Calculated properties

At the GGA-PBEsol level, BSi2As in I-42d shows a V/N of 16.2 Å^3/atom.
At the r²SCAN level, ScHfNbO6 in No. 163 shows a V/N of 12.1 Å^3/atom.
At the PET-MAD-S 1.6 (machine-learned potential) level, Al5AgSe8 in No. 216 shows a V/N of 21.9 Å^3/atom.
According to SevenNet-l3i5 (machine-learned potential), InGa2Si in No. 47 (remark: doubtful: it relaxed to a cell whose proportions differ from the given one's by over 8%) has a V/N of 21.1 Å^3/atom.
According to r²SCAN+rVV10+SOC, ordered Cd0.8Zn0.2Se0.2Te0.8 in No. 119 has a V/N of 32.0 Å^3/atom.
According to GGA-PBEsol, ordered Sn0.5Ge0.5 in No. 44 has a V/N of 28.5 Å^3/atom.
According to r²SCAN, Sc3ZnAl2 in P4/mmm (+3% biaxial strain in the (110) plane) has a V/N of 19.9 Å^3/atom.
According to GGA-PBEsol, NaGaSeTe in I212121 has a V/N of 29.1 Å^3/atom.
At the MACE-MPA-0 (machine-learned potential) level, BeZn4Se2Te3 in Cm (at 1 GPa) shows a V/N of 25.3 Å^3/atom.
According to revTPSS, ScCuAl2 in P4/mmm has a V/N of 15.9 Å^3/atom.
At the GGA-PBEsol level, CuBSSe in No. 24 shows a V/N of 15.1 Å^3/atom.
According to GGA-PBEsol, La4NiIr3 in No. 6 has a V/N of 28.1 Å^3/atom.